First-principles data

We ran PBEsol on the neutral Xe interstitial (Xeᵢ) in CScSeY [R3m] (cell size N_atoms = 64) and found that its calculated E_gap (HOMO-LUMO) is 0.000 eV. We ran rev-vdW-DF2 on Fe on the Si site (FeSi) in hexagonal chromium disilicide (1 of 18 replaced) (remark: doubtful: it includes the strain energy of another functional's geometry) and found that its substitution energy E_sub is 1.05 eV. When a neutral Ag vacancy (VAg) in AgAl₃Cu [I4mm] (45-atom host supercell, chemical potentials taken from the elemental phases) is calculated with LDA (remark: doubtful: it includes the strain energy of another functional's geometry), the energy of formation is 0.68 eV. When O₈Si₃Ti [P3m1] is calculated with PBEsol, the reciprocal of the direction-averaged inverse hole effective mass is 1.479 mₑ. We ran r²SCAN+D3(BJ) on Cl₄Hf₂STe₃ [Cm] and found that its reciprocal of the direction-averaged inverse hole effective mass is 0.816 mₑ, its median photon energy hν for optical transitions is 3.990 eV and its E_mix (ref. HfS₂Cl₂ and HfTe₂Cl₂, both C2/m) is -13.14 meV/atom. When Pd on the Au site (PdAu) in B11 AuTi (1 of 16 replaced) is calculated with PBEsol, the substitution energy E_sub is -0.19 eV. We ran HSE06+D3(BJ) on SnGe3P4 [C2/m] and found that its calculated band gap is 0.21 eV. We ran HSE06 on the (11-20) surface of CeGa2 [P6/mmm] (4.2 Å film) (remark: doubtful: it includes the strain energy of another functional's geometry) and found that its surface energy per unit area is 1.19 J/m2. When Hf3Rh4Ni [P4/mmm] is calculated with r2SCAN, the unit-cell edge length a is 4.388 Å, the lattice parameter c is 6.584 Å, the calculated density is 13.17 g/cm³, the ⟨d_NN⟩ is 2.736 Å and the average bond length from Ni to its 14 closest atoms is 2.932 Å. We ran HSE06 on Au₂Pd(101̄1) [R3̄m] (t_film = 6.1 Å) and found that its mean density of states in a window of roughly ±0.2 eV centred on E_F is 0.364 states/eV per atom. We ran HSE06 on GeRu₂Ta(100) [I4/mmm] (t_film = 8.3 Å) (remark: doubtful: it includes the strain energy of another functional's geometry) and found that its surface energy per unit area is 2.63 J/m2. When Cu on the Pd site (CuPd) in InPd₂SbZr₂ [I4̄2d] (1 of 8 replaced) is calculated with r2SCAN, the substitution energy E_sub is 1.67 eV.